Computed values

crystal & space group & system & theory & cleavage energy Ecl [J/m²] \\
\hline
TaSe2 (tantalum(IV) selenide) & P63/mmc, no. 194 & freestanding sheet, 3 layers thick & PBE+D3(BJ) & 0.6 \\